compound, space group, functional, remark, top zone-centre optical mode [1/cm]
orthorhombic In3PAsSb, Imm2, DFT-PBEsol, without LO-TO splitting, 284